Computed values

compound & space group & functional & elastic shear modulus [GPa] & Young's modulus [GPa] \\
\hline
B2BaRh2 & I4/mmm & DFT-r2SCAN & 55 & 139 \\
CrGe3Lu8O20 & P1 & DFT-r2SCAN & 54 & 135 \\
BiS3Y & P2_1/m & r²SCAN+rVV10 & 19 & 49 \\
ErFe9Zr2 & R-3m & DFT-r2SCAN & 79 & 199 \\